{"compound": "Ti vacancy in a stack of amorphous HfO2 between TiN(001) electrodes", "system": "electrode site coordinated to 6 N, 4.2 Å in from interface 1, density per area 8.6×10¹³ cm⁻²", "method": "r2SCAN", "remark": "one site in one model; only its sign was checked against measurements", "electron barrier shift (positive for an increase in effective work function) [eV]": -0.01}
{"compound": "GaN:Mg,Hf (8.33 and 8.33 cat%, respectively), layered hexagonal structure with the layers fixed flat", "system": "lattice-matched in plane to wurtzite (0001), biaxially strained by 0%, one SQS supercell (Ga40Mg4Hf4N48)", "method": "r2SCAN+rVV10", "Ga effective coordination number": 3.1, "average first-shell bond length of Ga [Å]": 1.860, "Mg effective coordination number": 3.5, "average first-shell bond length of Mg [Å]": 1.986, "Hf effective coordination number": 4.0, "average first-shell bond length of Hf [Å]": 2.023}
{"compound": "H-covered GaN(000-1) surface", "system": "neutral Zn atom on Ga's site, θ(H) = 3/4, in-plane cell area 1.05 nm²", "method": "r2SCAN+rVV10", "remark": "the polar slab has an unscreened field", "avg. Zn-host bond length (Zn in atomic layer 2) [Å]": 1.99, "mean length of the Zn atom's bonds to the host in the fourth atomic layer [Å]": 2.01, "mean bond length ⟨d(Zn–host)⟩ for Zn at a site in the 6th atomic layer [Å]": 2.01}
{"compound": "the reaction CoCp2* → Co(cyclo[CCHCHCHCH])(Cp)* + H* on Co/Si-terminated CoSi(100) precovered with 6.4 Cl per nm²", "system": "1.56 nm² cell", "method": "r2SCAN+rVV10//rev-vdW-DF2", "remark": "the same calculation in rev-vdW-DF2 missed its lab check on clean surfaces' barriers; any barrier to entering the layer is left out; the slab's lower magnetic state isn't used", "apparent activation barrier, referenced to the gas-phase reactant [eV]": -1.52}
{"compound": "MoO2Cl2* → MoO2Cl* + Cl* on H-precovered, Si-terminated Mo3Si(110) (14.8 H/nm²)", "system": "simulation cell of 1.35 nm² in the surface plane", "method": "RPBE//rev-vdW-DF2", "remark": "the layer rearranges into a higher form than its reference, and a lower one may exist; an adsorbed state may be short-lived", "energy barrier for the surface reaction from the adsorbed initial state [eV]": 0.31}
{"compound": "cubic CuBe", "space_group": "Pm-3m", "system": "tensile loading in the [110] direction, uniaxial stress state", "method": "RPBE", "true tensile stress at 1% strain [GPa]": 1.82, "true tensile stress at 2.5% strain [GPa]": 4.46, "true tensile stress at 5% strain [GPa]": 8.87}
{"compound": "galena (PbS)", "space_group": "Fm-3m", "system": "Ga replacing Pb (Ga_{Pb})", "method": "r2SCAN+rVV10 with HSE06 band edges", "remark": "this method missed its lab check", "highest thermodynamically stable charge state [e]": 1, "minimum stable charge q_min [e]": -1}
{"compound": "CHC adsorbed on Ru/Si-terminated CsCl-type RuSi(110) precovered with 14.4 Si per nm²", "system": "0.97 nm² cell", "method": "optB88-vdW//rev-vdW-DF2", "remark": "the same calculation in rev-vdW-DF2 missed its lab check on clean surfaces; an adsorbed state may be short-lived", "energy of formation from CH4(g) and H2(g) [eV]": 3.00, "E_ads − E_ads(clean surface), positive if weaker [eV]": -0.30}
{"compound": "Al-vacancy defect near the interface between Al2O3 and Al0.25Ga0.75N(0001)", "system": "3.4 Å into the Al0.25Ga0.75N from interface 1, the Ga face, (0001), of Al0.25Ga0.75N against Al2O3, at a site bonded to 4 N, Fermi level at the VBM of Al0.25Ga0.75N, against fcc Al", "method": "HISS", "remark": "one site in one model; the defect moves or rebonds away from this site; a hybrid's energy for a metal is a doubtful reference; not checked against measurements", "formation energy of the defect with charge q = +4 [eV]": 5.82, "formation energy of the defect with charge q = +3 [eV]": 6.66, "formation energy of the defect with charge q = +2 [eV]": 7.83}
{"compound": "gas-phase dissociative ionization e⁻ + La(NEtMe)2(OH) → La(NEtMe)(OH) + NEtMe⁺ (rearranged) + 2 e⁻", "method": "PBE0-D3(BJ)//ωB97X-D3(BJ)", "remark": "not checked against measurements", "E_th (thermochemical, 0 K) [eV]": 8.50}
{"compound": "interstitially incorporated C close to where the SiO2 film meets the 4H-SiC(1-100) substrate", "system": "interface 2, site 6.2 Å inside 4H-SiC, bonding (1C, 2Si) at +2 and 4Si at -2", "method": "HSE06", "remark": "one site in one model; the defect moves or rebonds away from this site", "net magnetic moment (spin only) in charge state -2 [Bohr magnetons]": 0.00, "shortest bond length of the C atom, to Si, charge state -2 [Å]": 1.790, "IAO charge of the C atom, charge state -2 [e]": -1.08}
{"compound": "hydroxylated monoclinic HfO2 (-111) facet with 2.3 terminal OH and 2.3 μ-OH groups per nm²", "system": "C atom (in C5H7O2; bonded to O and 2 C; one of 2 alike) of reacted acetylacetone (enol) (split into C5H7O2 (on Hf) and H (on O)), θ = 0.76 nm⁻²", "method": "HSE06 ΔSCF on r2SCAN+rVV10 geometries", "remark": "not checked against measurements; other products may be lower; less sure, as electrons probably drifted into a level that the hole pulls down", "C 1s BE shift vs. C bound to O and 2 C in Hacac vapor, r(C–O) 1.25 Å, r(C–C) 1.43–1.50 Å [eV]": -0.59}
{"compound": "surface step BHOC(CH3)(CHC(CH3)(O))* → BOC(CH3)(CHC(CH3)(O))* + H* on the Pt(111) surface", "method": "harmonic transition-state theory on r2SCAN+rVV10//rev-vdW-DF2", "remark": "the same calculation in rev-vdW-DF2 missed its lab check on barriers; the saddle has no imaginary mode on a rigid slab", "log10 of the forward rate coefficient in s⁻¹ at 200 °C": 12.6, "log10 of the forward rate coefficient in s⁻¹ at 300 °C": 12.6, "log10 of the forward rate coefficient in s⁻¹ at 400 °C": 12.6, "log10 of the reverse rate constant in s⁻¹ at 300 °C, per site at unit coverages": 4.9}
{"compound": "interstitial hydrogen in amorphous In2O3", "system": "number of atoms: 180, sample index: 6, Fermi level: CBM, reference: ½H2", "method": "HSE06", "remark": "a learned potential made the glass; the activation energy is too high, to judge by measurements", "sum of the lowest formation energy and the long-range migration barrier, charge +1 [eV]": -0.31}
{"compound": "α-AlF3(11-20)", "system": "reaction Al* + 3 F* + HBr(g) → Al vacancy + AlF2Br(g) + HF(g) at a top Al atom (originally bonded to 5 F), lateral cell area of 1.39 nm²", "method": "r2SCAN+rVV10", "remark": "this method missed its lab check on which materials etch", "net reaction energy per atom removed [eV]": 4.50}
{"compound": "4H-SiC", "system": "defect pair of the F interstitial and Cl replacing C (F_{i}–Cl_{C}), hexagonal C site, spin moment 1 μB in charge state +1 and 0 μB in charge state 0", "method": "r2SCAN", "remark": "depends on the cell's size", "ΔQ (+1/0) [amu^½ Å]": 0.85, "largest atomic displacement between the +1 and 0 charge states [Å]": 0.12}
{"compound": "cubic BAs", "space_group": "F-43m", "system": "substitutional Cd on the B site at the B-core 30° Shockley partial, Burgers vector 1/6⟨112⟩, line along ⟨110⟩, glide plane (111), core structure: glide set, with its core atoms paired along the line, one defect per 13.5 Å of line", "method": "r2SCAN", "remark": "this method missed its lab check in Si; includes the potential of a charged line, which depends on the cell", "dislocation binding energy for a Fermi level 0.11 eV above the valence band maximum, positive if attractive [eV]": 1.44, "dislocation binding energy for a Fermi level 0.7 eV above the valence band maximum, positive if attractive [eV]": 1.03}
{"compound": "N adsorbed on Ni/Si-terminated NiSi(010)", "system": "axes b < a < c, the most weakly bound atom of an adsorbed layer of 5.2 N atoms/nm² (3 per cell), with the others left on the surface, most stable site", "method": "rev-vdW-DF2", "Δz of N from the topmost clean-surface atoms (positive outward) [Å]": 0.48, "N–Si nearest-neighbour distance [Å]": 1.75, "N–Ni nearest-neighbour distance [Å]": 2.07, "minimum separation between this N and the remaining N adatoms [Å]": 2.89, "net Bader charge of N [e]": -1.84}
{"compound": "pristine cobalt (0001) substrate", "system": "surface Co atom (bonded to 9 Co, and to I of the adsorbate; 0.1 Å above the adsorbate-free surface's top heavy atom; one of 2 alike) beside intact adsorbed EtI, θ = 1.19 nm⁻²", "method": "RPBE ΔSCF on r2SCAN+rVV10 geometries", "remark": "its lab check passed, but had no case like this; at best metastable, as a reacted form is lower; about the mean of a spin-split line", "Co 2p3/2 binding energy shift relative to the substrate peak [eV]": -0.17}
{"compound": "Si–N bond cleavage by F⁻ in the silicon nitride cluster model SiF3-NHSiH3 in aqueous solution", "system": "associative pathway, 2 additional explicit waters, etchant concentration 1 mol/L", "method": "r2SCAN-D4/SMD//B3LYP-D4", "remark": "this method missed its lab check; in ωB97M-V/SMD it lies below a neighboring minimum, so is no barrier from that side", "Gibbs free energy of TS2 (Si–O bond formation) relative to the separated reactants at 25 °C [kJ mol⁻¹]": -12.7}
{"compound": "amorphous In-Ga-Zn-O (In:Ga:Zn = 3:2:1)", "system": "O atom (bonded to 2 In and 1 Ga; 3.01 Å from the defect) at an O vacancy (charge 0; the missing O was bonded to 3 In and 1 Ga; nearest metals Ga at 1.6 Å, In at 2.0 Å, In at 2.6 Å, In at 2.6 Å and In at 3.6 Å)", "method": "HSE06 on r2SCAN geometries", "remark": "such values missed their lab check; a learned potential made the glass", "¹⁷O quadrupole coupling constant (C_Q) [MHz]": 6.32}
{"compound": "a regular Si-O bond near the interface of SiO2 on the polar faces of Al0.25Ga0.75N", "system": "1.4 Å into the amorphous SiO2 from interface 2, the N face, (000-1), of Al0.25Ga0.75N against SiO2, total charge 0, reaction: Si-O + H2 → Si-H + H-O", "method": "r2SCAN", "remark": "one path at one site in one model; the bonds that change differ from those named; the products have a lower arrangement; not checked against measurements", "E_TS − E_FS [eV]": 1.14}
{"compound": "interstitial H near the interface of Si2N2O on Si(001)", "system": "0.1 Å into the amorphous Si2N2O from interface 2, bonded to 1 N at charge +1, bonded to 1 Si at charge -1", "method": "HSE06", "remark": "one site in one model; a metastable level; its depth differs with its charge; this method missed its lab check; includes rebonding", "ΔQ (0/-1) [amu^½ Å]": 7.6}
{"compound": "inward H transport at the C54-TiSi2(131) surface terminated by both Si and Ti", "system": "axes a < b < c, 1.4 H atoms/nm², from its most stable site on the surface to that up to 2.15 Å deep, no tunneling", "method": "BEEF-vdW + harmonic transition-state theory on rescaled rev-vdW-DF2 geometries and vibrations", "remark": "not checked against measurements", "log₁₀ rate constant (s⁻¹) at 200 °C": 3.2, "log₁₀ rate constant (s⁻¹) at 300 °C": 4.9, "log₁₀ rate constant (s⁻¹) at 400 °C": 6.2}